gas-phase silyl group transfer between NbBr5 and SiH2Cl2 producing Nb(SiHCl2)Br4 and HBr
functional: ωB97X-D3(BJ)
remark: an atom bridges the metal and another atom in the product
distance between the newly bonded Nb and Si atoms in the first product: 2.55 Å
Mayer's bond order for the new niobium-silicon bond in the first-listed product: 0.91
Nb Hirshfeld charge (first product): 0.50 e